DFT results

[r2SCAN+rVV10 shifted to the HSE06 gap] tetragonal Sr4AsS2Cl in I4/mmm, No. 139: refractive index n (λ → ∞) = 2.25, electronic part of the relative permittivity (ε_el) = 5.06, RI at 589 nm = 2.57, long-wavelength Δn = 0.033, 589 nm birefringence = 0.006, direct absorption edge (α = 1 μm⁻¹) = 1.93 eV
[r2SCAN shifted to the HSE06 gap] clinokurchatovite (CaMgB2O5): refractive index n (λ → ∞) = 1.66, electronic part of the relative permittivity (ε_el) = 2.75, RI at 589 nm = 1.67, long-wavelength Δn = 0.041, 589 nm birefringence = 0.043, Abbe number (ν_d) = 73
[r2SCAN+rVV10 shifted to the HSE06 gap] rhombohedral MgGa2Se2S2 in R-3m, No. 166: refractive index n (λ → ∞) = 2.41, electronic part of the relative permittivity (ε_el) = 5.81, RI at 589 nm = 2.55, long-wavelength Δn = 0.027, 589 nm birefringence = 0.011, direct absorption edge (α = 1 μm⁻¹) = 3.00 eV
[r2SCAN+rVV10 shifted to the HSE06 gap] pyrite-type CdSe2: refractive index n (λ → ∞) = 2.90, electronic part of the relative permittivity (ε_el) = 8.40, RI at 589 nm = 3.71, direct absorption edge (α = 1 μm⁻¹) = 1.75 eV, calculated blueshift of the absorption onset from the bandgap = 0.25 eV, direct absorption edge (α = 10 μm⁻¹) = 2.06 eV
[r2SCAN shifted to the HSE06 gap] triclinic Pr2Mn3Sb4S12 in P-1, No. 2: refractive index n (λ → ∞) = 3.00, electronic part of the relative permittivity (ε_el) = 9.00, RI at 589 nm = 3.48, long-wavelength Δn = 0.270, 589 nm birefringence = 0.434, direct absorption edge (α = 1 μm⁻¹) = 2.15 eV
[r2SCAN+U+rVV10 shifted to the HSE06 gap] monoclinic VIBr in P2_1/m, No. 11: refractive index n (λ → ∞) = 2.06, electronic part of the relative permittivity (ε_el) = 4.22, RI at 589 nm = 2.12, long-wavelength Δn = 0.071, 589 nm birefringence = 0.083, Abbe number (ν_d) = 24
[r2SCAN+rVV10 shifted to the HSE06 gap] orthorhombic Cs2Ag2ZrS4 in C222, No. 21: refractive index n (λ → ∞) = 2.19, electronic part of the relative permittivity (ε_el) = 4.80, RI at 589 nm = 2.30, long-wavelength Δn = 0.070, 589 nm birefringence = 0.083, Abbe number (ν_d) = 14
[r2SCAN+U shifted to the HSE06 gap] trigonal Ba3MnTi2O9 in P-3m1, No. 164: refractive index n (λ → ∞) = 2.38, electronic part of the relative permittivity (ε_el) = 5.67, RI at 589 nm = 2.53, long-wavelength Δn = 0.002, 589 nm birefringence = 0.004, Abbe number (ν_d) = 11
[r2SCAN+rVV10 shifted to the HSE06 gap] triclinic C15H10F3N5O2 in P-1, No. 2: refractive index n (λ → ∞) = 1.84, electronic part of the relative permittivity (ε_el) = 3.38, RI at 589 nm = 1.96, long-wavelength Δn = 0.352, 589 nm birefringence = 0.487, direct absorption edge (α = 1 μm⁻¹) = 2.49 eV
[r2SCAN+rVV10 shifted to the HSE06 gap] monoclinic Cs4CuAgP2 in C2/m, No. 12: refractive index n (λ → ∞) = 2.54, electronic part of the relative permittivity (ε_el) = 6.46, RI at 589 nm = 3.17, long-wavelength Δn = 0.298, 589 nm birefringence = 0.961, direct absorption edge (α = 1 μm⁻¹) = 1.78 eV
[r2SCAN shifted to the HSE06 gap] monoclinic ZnBe2Cl6 in C2/c, No. 15: refractive index n (λ → ∞) = 1.69, electronic part of the relative permittivity (ε_el) = 2.87, RI at 589 nm = 1.71, long-wavelength Δn = 0.014, 589 nm birefringence = 0.014, Abbe number (ν_d) = 50
[r2SCAN+rVV10 shifted to the HSE06 gap] C12H10O12Pb3 in C2/c: refractive index n (λ → ∞) = 1.83, electronic part of the relative permittivity (ε_el) = 3.36, RI at 589 nm = 1.87, long-wavelength Δn = 0.050, 589 nm birefringence = 0.053, Abbe number (ν_d) = 36
[r2SCAN+U shifted to the HSE06 gap] Mg2Mn2Ta2O9 in P-3c1: refractive index n (λ → ∞) = 2.00, electronic part of the relative permittivity (ε_el) = 3.99, RI at 589 nm = 2.04, long-wavelength Δn = 0.055, 589 nm birefringence = 0.060, Abbe number (ν_d) = 32
[r2SCAN+rVV10 shifted to the HSE06 gap] CsBeAs in C2/m: refractive index n (λ → ∞) = 2.42, electronic part of the relative permittivity (ε_el) = 5.87, RI at 589 nm = 2.70, long-wavelength Δn = 0.423, 589 nm birefringence = 0.681, direct absorption edge (α = 1 μm⁻¹) = 2.65 eV
[r2SCAN shifted to the HSE06 gap] tetragonal thallium dihydrogen arsenate in I-42d, No. 122: refractive index n (λ → ∞) = 1.79, electronic part of the relative permittivity (ε_el) = 3.21, RI at 589 nm = 1.83, long-wavelength Δn = 0.034, 589 nm birefringence = 0.035, Abbe number (ν_d) = 34
[r2SCAN+rVV10 shifted to the HSE06 gap] cubic Rb2CuScCl6 in Fm-3m, No. 225: refractive index n (λ → ∞) = 1.83, electronic part of the relative permittivity (ε_el) = 3.36, RI at 589 nm = 1.88, Abbe number (ν_d) = 23, direct absorption edge (α = 1 μm⁻¹) = 3.76 eV, calculated blueshift of the absorption onset from the bandgap = 0.05 eV
[r2SCAN shifted to the HSE06 gap] cubic Cs3(NH3)4H3 in I-43d, No. 220: refractive index n (λ → ∞) = 1.65, electronic part of the relative permittivity (ε_el) = 2.72, RI at 589 nm = 1.68, Abbe number (ν_d) = 30, direct absorption edge (α = 1 μm⁻¹) = 5.23 eV, calculated blueshift of the absorption onset from the bandgap = 0.00 eV
[r2SCAN+rVV10 shifted to the HSE06 gap] trigonal Pd3V2S8 in P-3m1, No. 164: refractive index n (λ → ∞) = 2.97, electronic part of the relative permittivity (ε_el) = 8.81, RI at 589 nm = 3.77, long-wavelength Δn = 0.516, 589 nm birefringence = 1.102, direct absorption edge (α = 1 μm⁻¹) = 2.25 eV
[r2SCAN+rVV10 shifted to the HSE06 gap] CuP4S3I in Cmce: refractive index n (λ → ∞) = 2.53, electronic part of the relative permittivity (ε_el) = 6.39, RI at 589 nm = 2.72, long-wavelength Δn = 0.175, 589 nm birefringence = 0.220, direct absorption edge (α = 1 μm⁻¹) = 2.81 eV
[r2SCAN+rVV10 shifted to the HSE06 gap] C4H5N2SCl in Cmcm: refractive index n (λ → ∞) = 1.82, electronic part of the relative permittivity (ε_el) = 3.32, RI at 589 nm = 1.91, long-wavelength Δn = 0.494, 589 nm birefringence = 0.589, Abbe number (ν_d) = 11
[r2SCAN+rVV10 shifted to the HSE06 gap] Rb2KAlAs2 in Ibam: refractive index n (λ → ∞) = 2.48, electronic part of the relative permittivity (ε_el) = 6.15, RI at 589 nm = 2.94, long-wavelength Δn = 0.064, 589 nm birefringence = 0.093, direct absorption edge (α = 1 μm⁻¹) = 1.80 eV
[r2SCAN shifted to the HSE06 gap] BaTa(BF4)F6 in P2/c: refractive index n (λ → ∞) = 1.43, electronic part of the relative permittivity (ε_el) = 2.04, RI at 589 nm = 1.44, long-wavelength Δn = 0.010, 589 nm birefringence = 0.010, Abbe number (ν_d) = 83
[r2SCAN shifted to the HSE06 gap] CsInO2 in I-42d: refractive index n (λ → ∞) = 1.84, electronic part of the relative permittivity (ε_el) = 3.38, RI at 589 nm = 1.89, long-wavelength Δn = 0.043, 589 nm birefringence = 0.042, Abbe number (ν_d) = 20
[r2SCAN+U shifted to the HSE06 gap] corundum-type Co4Nb2O9: refractive index n (λ → ∞) = 2.21, electronic part of the relative permittivity (ε_el) = 4.89, RI at 589 nm = 2.29, long-wavelength Δn = 0.097, 589 nm birefringence = 0.109, Abbe number (ν_d) = 20